First-principles data

Fe3Sb2O4Br4 (Cmce, No. 64) / r2SCAN+U+rVV10 / formation energy: -1.2 eV/atom
Ba7SrLa16Cu4Pt4O40 (C2/m) / r2SCAN+U / bulk modulus: 124 GPa
W2Mn3Si (P63/mmc), (10-13) surface / r²SCAN / surface energy: 2.9 J/m2
Na3AuGe4 (Pmmn, No. 59) / HSE06 / calculated band gap: 0.5 eV
LaPt8 (I4/mmm, No. 139) / r²SCAN / elongation of the equilibrium shape: 1 / flatness of the equilibrium shape: 1.05 / share of the equilibrium shape on its main form of face: 27.1 % / mean surface energy of the equilibrium shape: 1.24 J/m² / formation energy of a 5 nm particle: -0.143 eV per atom / sphericity of the equilibrium shape: 0.97
Tc2Fe7 (P-3m1, No. 164) / r²SCAN (remark: the magnetic order is undecided) / net magnetic moment: 1.9 μB/atom
NiHf2N2 (I4/mmm) / r²SCAN / formation energy: -1.6 eV/atom
SrLaAl4 (F-43m) / r²SCAN / volume: 23 Å³/atom
La5Ge3 (P63/mcm, No. 193), (0001)-oriented surface / PBEsol / work function: 2.3 eV
Ba2Cd6In (P-3m1, No. 164) / r2SCAN+rVV10 / shear modulus: 12 GPa / Young's modulus: 34 GPa
BaCe2O4 (Pnma, No. 62) / r²SCAN / elongation of the equilibrium shape: 1.14 / flatness of the equilibrium shape: 1.06 / share of the equilibrium shape on its main form of face: 27 % / mean surface energy of the equilibrium shape: 0.79 J/m² / formation energy of a 5 nm particle: -3.322 eV per atom / sphericity of the equilibrium shape: 0.92
Zr2Cu2Si3 (P4/nmm, No. 129), (105)-oriented surface / r²SCAN / surface energy: 1.9 J/m2
Cd5TeS4 (I-4m2, No. 119) / r2SCAN+rVV10 / bulk modulus: 58 GPa
stannite-type Cu2HgGeS4, (001)-oriented surface / r²SCAN (remark: on (001), O next to Cu, H to S) / barrier to splitting adsorbed H2O in r2SCAN: 1.71 eV / barrier to splitting gaseous H2O in r2SCAN: 1.29 eV / energy of H2O's fragments side by side in r2SCAN: 1.24 eV / transition-state energy for splitting H2O in r2SCAN: 1.295 eV
Ag2HgSnSe3S (Cm, No. 8) / r2SCAN+rVV10 / formation energy: -0.3 eV/atom
Dy3ZrN4 (Cmmm) / r2SCAN+rVV10 (remark: 4f moments left out) / net magnetic moment: 0.0 μB/atom